First-principles data

formula	symmetry	system	theory	remark	result
amorphous InGaZnO4 (cooled at 270 K/ps)	-	O atom (bonded to 1 In, 1 Ga and 2 Zn; 3.68 Å from the defect) at interstitial H (charge -1; as a hydroxyl; nearest metals Ga at 2.4 Å, In at 2.5 Å, Zn at 2.6 Å, In at 2.7 Å and Zn at 2.7 Å)	r²SCAN	not checked against measurements; a learned potential made the glass; it may ionize in a larger cell; metals trap two of the electrons, and in HSE06 such forms are almost never as stable as charge +1; includes a lasting rearrangement of the glass; without the cell's charged background, about 0.2 eV higher per unit of positive charge; with the core hole its sign may differ	initial-state chemical shift of the O 1s binding energy from its mean in the defect-free film -0.12 eV; initial-state contribution to the O 1s binding energy shift, referenced to the same atom with no defect present 0.01 eV
an O dangling bond (backed by one Si) near the interface of SiO2 on Si(001) (model 4)	-	3.1 Å into the amorphous SiO2 from interface 2	r²SCAN	one site in one model; shallow levels aren't counted; a metastable neutral radical may be missing	q for all E$_{F}$ within the Si band gap -1 e
gaseous GaMe3(OH2)	-	name: aquatrimethylgallium	ωB97M-V//ωB97X-D3(BJ)	the ion is at best metastable	Ga(4p) character of the attached electron's orbital after anion fragmentation 47 %; Ga(4s) character of the attached electron's orbital after anion fragmentation 14 %; H(1s) character of the attached electron's orbital after anion fragmentation 12 %; C(2p) character of the attached electron's orbital after anion fragmentation 7 %; fraction of the fragmented anion's excess-electron orbital lying outside the occupied free-atom shells 12 %; root-mean-square radius of the orbital occupied by the excess electron in the dissociated anion 2.3 Å
gaseous WEtF5⁺	-	doublet, cation of: ethylpentafluorotungsten	ωB97X-D3(BJ)	-	lowest Hirshfeld atomic spin density among the F atoms 0.01; maximum Hirshfeld spin population on a single F atom 0.05
Ga$_{2}$O$_{3}$ with an amorphous structure	-	Ga atom (neighbours O at 1.88, 1.91, 1.94, 1.95 and 2.06 Å; nearest metal Ga at 2.71 Å), defect-free quenched configuration #4	r²SCAN	not checked against measurements; a learned potential made the glass	initial-state chemical shift of the Ga 1s binding energy from its mean in the defect-free film 0.11 eV
isolated In adatom on the bare InAs(110) surface	-	-	r2SCAN+rVV10	-	nearest As neighbor distance in the transition-state geometry of the most favorable hop 2.93 Å; elevation above the unadsorbed surface's outermost atom at the activated state of the easiest hop 1.41 Å; Bader charge at the saddle point for the most favorable hop 0.38 e; adatom local spin magnetic moment, magnitude, by Hirshfeld analysis at the saddle of the minimum-barrier hop 0.38 μB
the reaction Hhfac* → hfac* + H* on Al-terminated θ-CuAl2(001)	-	Hhfac: hexafluoroacetylacetone (enol), hfac: hexafluoroacetylacetonate	optB88-vdW//rev-vdW-DF2	not checked against measurements; the surface itself rearranges	reaction energy with each species adsorbed separately -0.76 eV
BuSH adsorbed on diamond(100)-(2×1), with one H on each dimer atom	-	adsorbed without dissociation, 0.99/nm²	r2SCAN+rVV10	-	shortest intermolecular-type (nonbonded) H···H distance, adsorbed species to surface 2.22 Å
GaN	#186	substitutional Mg on the Ga site at a mixed-type threading dislocation with b = a + c, 1/3⟨11-23⟩(1-100) slip system, dislocation line along [0001], lowest-energy core configuration found, 1 defect per 10.4 Å of dislocation length	r²SCAN	-	nearest-neighbour distance of Mg in the bulk, charge state -1 2.04 Å; net charge on the magnesium atom from Löwdin population analysis, for the bulk defect with total charge -1 1.64 e
amorphous In-Zn oxide (In:Zn = 1:5)	-	Zn atom (bonded to 4 O; 3.66 Å from the defect) at an O vacancy holding one H (charge +1; as H on metal; the missing O was bonded to 4 Zn; nearest metals Zn at 2.0 Å, Zn at 2.1 Å, Zn at 2.2 Å, Zn at 2.6 Å and Zn at 3.6 Å)	HSE06 on r2SCAN geometries	such values missed their lab check; a learned potential made the glass; includes a lasting rearrangement of the glass	C_Q(⁶⁷Zn) 24.3 MHz
dissociative electron ionisation of isolated RhI(CO)$_{3}$ (products: RhI(CO)$_{2}$, CO⁺, 2 e⁻)	-	-	r2SCAN-D4//ωB97X-D3(BJ)	not checked against measurements	thermodynamic threshold (T = 0 K) 15.37 eV
gas-phase dissociative electron attachment e⁻ + SiF(OMe)3 → Si(OMe)3⁻ + F	-	-	B2GP-PLYP-D3(BJ)//ωB97X-D3(BJ)	not checked against measurements	thermodynamic threshold (T = 0 K) 5.71 eV
amorphous InGaO_x (In/Ga = 1/1)	-	O atom (neighbours In at 2.12 Å (which has 4 O), In at 2.19 Å (5 O), In at 2.27 Å (7 O), In at 2.28 Å (5 O); 2.64 Å from the defect) at an O vacancy (charge +1; the missing O was bonded to 2 In and 1 Ga; nearest metals Ga at 2.0 Å, In at 2.1 Å, In at 2.2 Å, Ga at 3.7 Å and In at 3.7 Å)	HSE06 on r2SCAN geometries	not checked against measurements; a learned potential made the glass; this form is never the stable one in HSE06	A$_{iso}$(¹⁷O) -82.0 MHz; principal value of A(¹⁷O) with the smallest magnitude -69.0 MHz; ¹⁷O hyperfine principal value (intermediate in magnitude) -70.0 MHz; ¹⁷O HFC tensor principal value of greatest magnitude -108 MHz
wurtzite AlN doped with 41.7% Lu on the cation sites	-	stress-free, Al$_{28}$Lu$_{20}$N$_{48}$ SQS supercell, one configuration, monodomain	r2SCAN+rVV10	-	frozen-ion piezoelectric constant e33 -0.48 C/m²; relaxed-ion minus clamped-ion piezoelectric constant e33 2.78 C/m²; C33 (clamped-ion) 346 GPa
vacancy on an inner site of S in free-standing monolayer TiS3	-	-	r2SCAN+rVV10	depends on the cell's size; the same atoms are lower as another defect; not checked against measurements	neutral formation energy referenced to α-S 2.62 eV; zero-charge formation energy in Ti-rich growth conditions 1.13 eV; zero-charge formation energy in S-rich growth conditions 2.62 eV
clean InN(10-10) surface	-	reaction Zn (adatom) + In (top layer) → Zn (top layer) + In (adatom) (incorporation of an adatom), 1.61 nm² slab cell	rev-vdW-DF2//r2SCAN+rVV10	not checked against measurements	ΔE of incorporation (negative = energetically favorable) -0.75 eV
gaseous NbF2Cl2⁻	-	triplet, anion of: dichlorodifluoroniobium	ωB97X-D3(BJ)	a ground state's spin is unsure	Nb(center)–F(ligand) distance 1.950 Å; Nb(center)–Cl(ligand) distance 2.407 Å; chlorine–niobium–chlorine angle 102 deg; θ(Cl–Nb–F) 111 deg; fluorine–niobium–fluorine angle 110 deg
a-Al$_{2}$O$_{3}$ with a surface OH coverage of 7.2 per nm²	-	Mo(CO)6 adsorbed on a full inhibitor layer of trichloro(propyl)silane (bound by Si(nPr)Cl3 + H* → SiC3H7Cl2* + HCl; 2.7 per nm²), 1.11 nm² supercell, gas pressure 10 Pa	transition-state theory on optB88-vdW//r2SCAN+rVV10	not checked against measurements; one patch of a glass that a learned potential made; the slab has a lower form; with estimated vibrations	common logarithm of the fraction of sites occupied by the intact molecule at equilibrium at 250 °C, disregarding reactions -4.1
Pt(CH$_{3}$)$_{2}$(CO) + SiH$_{4}$ → PtH(SiH$_{3}$)(CH$_{3}$)$_{2}$(CO) (gas phase, oxidative addition)	-	-	ωB97M-V//ωB97X-D3(BJ)	this method missed its lab check on transition metals' reaction enthalpies; the bond is only partly broken in the product	Δ$_{r}$H(298 K) -80.4 kJ mol⁻¹; Gibbs free energy of reaction at 100 °C and 1 bar -27.0 kJ mol⁻¹; Gibbs free energy of reaction at 200 °C and 1 bar -12.6 kJ mol⁻¹; Gibbs free energy of reaction at 300 °C and 1 bar 1.7 kJ mol⁻¹; Gibbs free energy of reaction at 400 °C and 1 bar 15.9 kJ mol⁻¹
association of the [Sr(H$_{2}$O)$_{9}$]²⁺ and C$_{6}$H$_{5}$O$_{7}$³⁻ ions in water to form [Sr(C$_{6}$H$_{5}$O$_{7}$)(H$_{2}$O)$_{5}$]⁻ with loss of 4 H$_{2}$O	-	ligand, in any protonation state: citrate	PBE0-D3(BJ)/SMD//B3LYP-D4 with 12 explicit outer waters	the same calculation in ωB97M-V/SMD missed its lab check; the method's mean absolute error on like measurements is 2.2 log units	log₁₀ K$_{bind}$ (25 °C) 11.1
reaction of adsorbed H$_{2}$O with adsorbed O to form 2 adsorbed OH on the Co/Si-terminated (110) surface of CoSi$_{2}$	-	-	RPBE//rev-vdW-DF2	not checked against measurements	reaction energy with each species adsorbed separately -0.04 eV
a Si dangling bond (backed by two Ge and one Si) near the interface of HfO2/SiO2 on Si0.75Ge0.25(001) strained to Si	-	0.6 Å into the Si0.75Ge0.25 from interface 4, the lower (001) face of Si0.75Ge0.25 against SiO2, total charge 0, reaction: Si• + NH3 → Si-NH2 + H	HISS	one path at one site in one model; the bonds that change differ from those named; the released atom ends up bonded, not free; not checked against measurements	energy of the initial state with respect to the neutral dangling bond plus free NH$_{3}$ 0.20 eV; TS energy referenced to the separated reactants, neutral dangling bond and gas-phase NH$_{3}$ 1.67 eV; relative energy of the final state (zero: separated neutral dangling bond and NH$_{3}$ gas molecule) 1.10 eV
Cu3Al	Pmmn	Cu on Al's site paired with one Al vacancy, with the a axis shorter than b	GGA-PBEsol	not checked against measurements; its lowest form is Cu vacancy plus 2 × Cu on Al's site	E$_{b}$ for Cu vacancy and 2 × Cu on Al's site (positive if bound) 0.07 eV
gas-phase reaction Pt(CO)3(SMe2) → Pt(CO)2(SMe2) + CO	-	-	r2SCAN-D4//PBE0-D3(BJ)	not checked against measurements	DH_298 (bond dissociation enthalpy) 80.5 kJ mol⁻¹
a-HfO$_{2}$ with a surface OH coverage of 6.7 per nm²	-	reaction O-H* + HfCpCl3 → O-HfCl3* + CpH (HfCpCl3 = trichloro(cyclopentadienyl)hafnium) at a full inhibitor layer of bis(dimethylamino)dimethylsilane (bound by SiMe2(NMe2)2 + H* → SiC4H12N* + C2H7N; 1.7 per nm²), less one molecule per cell,, lateral cell area: 1.19 nm²	HSE06-D3(BJ)//r2SCAN+rVV10	not checked against measurements; one patch of a glass that a learned potential made; other bonds change too	reaction energy from the separated reactants to the separated products -0.86 eV
gas-phase ion-pair formation e⁻ + GeMe2Br2 → GeMeBr2⁻ + CH3⁺ + e⁻	-	-	PBE0-D3(BJ)//ωB97X-D3(BJ)	not checked against measurements	thermodynamic threshold (T = 0 K) 10.31 eV
thermal ALD of Rh on Rh(111) from RhCl3, then O2, then H2	-	doses: 10 Pa for 2 s then 100 Pa for 10 s then 100 Pa for 10 s, with 5 s purges	a mean-field microkinetic model on rev-vdW-DF2 (worse than guessing on published processes)	this model missed its lab check; the film may be impure; by-products leave only because the model's crowding weakens their binding; near this end, growth may be false, as a reactant would probably just condense	bottom of the ALD process temperature window, scan of 50–400 °C 75 °C; T$_{max}$ of the ALD window (temperature scan from 50 to 400 °C) 250 °C
amorphous In-Ga-Zn oxide (In:Ga:Zn = 1:3:2)	-	In atom (bonded to 4 O; 3.16 Å from the defect) at interstitial H (charge -1; as H on metal; nearest metals Zn at 1.7 Å, Zn at 2.1 Å, Ga at 2.5 Å, In at 3.2 Å and Zn at 3.4 Å)	r²SCAN	not checked against measurements; a learned potential made the glass; usually not the lowest form at this charge; without the cell's charged background, about 0.2 eV higher per unit of positive charge; with the core hole its sign may differ	initial-state chemical shift of the In 1s binding energy from its mean in the defect-free film 0.04 eV; initial-state contribution to the In 1s binding energy shift, referenced to the same atom with no defect present -0.01 eV
Ru(0001), with a quarter layer of O in hcp hollows (2×2)	-	C atom (bonded to 3 H and C; C-C 1.52 Å) of intact adsorbed SiMe3(NEt2), coverage 0.99 per nm²	PBEsol ΔSCF on r2SCAN+rVV10 geometries	its lab check passed, but had no case like this; the hole is probably overscreened in this small cell	E$_{B}$(C 1s) (E$_{F}$ = 0, calibrated to one experimental line) 284.95 eV
intermediate of the gas-phase ligand exchange WH2Cp2 + AlH3 → WH3Cp + AlH2Cp	-	2S+1 = 1, both reactant-side and product-side bonds present	ωB97X-D3(BJ)	-	W–C distance (bond broken in the reaction) 2.24 Å; MBO(W–C) for the bond broken during the reaction 2.41; Al–H distance (bond broken in the reaction) 1.78 Å; MBO(Al–H) for the bond broken during the reaction 0.28; r(W–H) for the bond made in the reaction 1.74 Å; W-H MBO (bond formed on reaction) 0.66
gas-phase dissociative electron attachment e⁻ + Se(NMe2)(OH) → Se(NMe2) + OH⁻	-	-	CCSD(T)//ωB97X-D3(BJ)	not checked against measurements	thermodynamic threshold (T = 0 K) 0.86 eV
an O vacancy in amorphous In-Ga-Zn oxide (In:Ga:Zn = 1:4:1)	-	174-atom sample no. 5	r²SCAN	a learned potential made the glass; not checked against measurements	percolation barrier for migration, referenced to the deepest site, charge +2 1.30 eV